Computed values

When GaPdRhZr (I-4m2) is calculated with r²SCAN, the ratio of absorption cross-section to particle volume for a small sphere suspended in water at wavelengths of 400 to 700 nm is 10 μm²/μm³ and the ratio of absorption cross-section to particle volume for a small sphere suspended in water at wavelengths of 700 to 1350 nm is 3.8 μm²/μm³.
We ran r2SCAN+rVV10 on Tl2CN2 (thallium carbodiimide) (P-1) and found that its C11 is 60.7 GPa, its C12 is 20.8 GPa, its C13 is 14.3 GPa, its C22 is 22.2 GPa, its C23 is 6.5 GPa and its C33 is 42.6 GPa.
We ran r²SCAN on Ga4AgCu3Y2 (P-4m2) and found that its average volume per atom is 17.4 Å3/atom.
When CuZr2C (Cmcm) is calculated with r²SCAN (remark: metallic, and in good metals electrons carry most of the heat), the K/μ is 3.83, the longitudinal speed of sound is 5.46 km/s, the transverse acoustic velocity is 2.41 km/s, the average sound speed v_avg is 2.72 km/s, the Debye temperature (ΘD) is 324 K and the minimal lattice thermal conductivity (k_min) is 0.92 W/mK.
When PtSeO3 (P2_1/m) is calculated with r2SCAN+rVV10, the first-neighbor distance r(Se–O) is 1.69 Å and the first-neighbor distance r(Pt–O) is 2.00 Å.
We ran r²SCAN on YZr2RhPt2Zn3 (Amm2) and found that its yttrium electric field gradient (Vzz) is -4.46 ×10²¹ V/m², its electric field gradient asymmetry η at the yttrium nucleus is 0.11, its zirconium electric field gradient (Vzz) is -2.88 ×10²¹ V/m², its electric field gradient asymmetry η at the zirconium nucleus is 0.91, its magnitude of CQ(Zr) is 12.3 MHz and its maximum zirconium nuclear quadrupole resonance (NQR) frequency is 3.29 MHz.
When Ni2CaSi2 (P4/nmm) is calculated with r²SCAN, the real part of the dielectric constant at a wavelength of 633 nm is -6.9 and the Im(ε) at 633 nm is 12.
We ran r²SCAN on Ta3Si2 (P4/mbm) and found that its plasma energy ħω_p is 4.18 eV, its r.m.s. Fermi speed is 4.32 ×10⁵ m/s, its interconnect figure of merit ρλ is 13.5 ×10⁻¹⁶ Ω m², its plasma frequency along the direction where it is lowest is 2.95 eV, its maximum plasma frequency is 4.68 eV and its ρλ product along the best axis is 11.2 ×10⁻¹⁶ Ω m².
When the 119Sn Mössbauer spectrum of BaSnSeS (P63mc) is calculated with r2SCAN+rVV10, the Sn isomer shift relative to CaSnO3 or SnO2 is 3.26 mm/s, the quadrupole splitting ΔEQ of Sn is 1.53 mm/s, the tin electric field gradient (Vzz) is -18.5 ×10²¹ V/m² and the electric field gradient asymmetry η at the tin nucleus is 0.00.
We ran r²SCAN on RuYP (Pnma) and found that its plasma energy ħω_p is 2.12 eV, its r.m.s. Fermi speed is 2.77 ×10⁵ m/s, its interconnect figure of merit ρλ is 32.3 ×10⁻¹⁶ Ω m², its plasma frequency along the direction where it is lowest is 1.71 eV, its maximum plasma frequency is 2.30 eV and its ρλ product along the best axis is 26.6 ×10⁻¹⁶ Ω m².
We ran r2SCAN+rVV10 on BiYS3 (P2_1/m) and found that its K/μ is 1.87, its longitudinal speed of sound is 3.46 km/s, its transverse acoustic velocity is 1.93 km/s, its average sound speed v_avg is 2.15 km/s, its Debye temperature (ΘD) is 217 K and its minimal lattice thermal conductivity (k_min) is 0.47 W/mK.
We ran r2SCAN+U shifted to the HSE06 gap on CoZnGeO4 (P4_122) and found that its static refractive index n(0) is 1.93, its electronic part of the relative permittivity (εel) is 3.73, its 589 nm refractive index is 1.97, its long-wavelength refractive-index anisotropy is 0.001, its birefringence at a wavelength of 589 nm is 0.001 and its Abbe number Vd is 36.
When TiCoTeO6 (P-31c) is calculated with HSE, the size of the largest magnetic moment inside any cobalt atomic sphere is 2.69 μB.
We ran r²SCAN on PdGa2Sn (P21/m) and found that its average QTAIM charge of Pd is -0.79 e, its average QTAIM charge of Ga is 0.20 e and its average QTAIM charge of Sn is 0.40 e.
We ran r²SCAN on BaAg2In9 (P6/mmm) and found that its unscreened plasma energy of the conduction electrons is 5.60 eV, its minimum unscreened plasma energy over polarizations is 5.28 eV, its lowest bulk plasmon energy is 10.37 eV, its −ε′/ε″ (633 nm) is 1.3, its total solar absorptance of an opaque surface is 20 % and its visible light transmittance of a 10 nm film is 19 %.
When the 119Sn Mössbauer spectrum of SnSc5Si2 (I4/mcm) is calculated with r²SCAN, the Sn isomer shift relative to CaSnO3 or SnO2 is 1.69 mm/s, the quadrupole splitting ΔEQ of Sn is -0.17 mm/s, the tin electric field gradient (Vzz) is 2.08 ×10²¹ V/m² and the electric field gradient asymmetry η at the tin nucleus is 0.00.